Crystal; Space group; Method; Remark; Total magnetic moment per atom [μB/atom]
Gd3SbO3; C2/m; r2SCAN; not the ground state; 3.00